Calculated properties

SnCSi6 [#160], carbon-site aluminum, 1 of 4 replaced
functional: LAK
remark: doubtful
density of states within about 0.4 eV of the Fermi level: 0.136 states/eV per atom

Au4Ag [#166], (10-11) facet, 10.1-Å-thick slab
functional: GGA-PBE
surface energy: 0.8 J/m2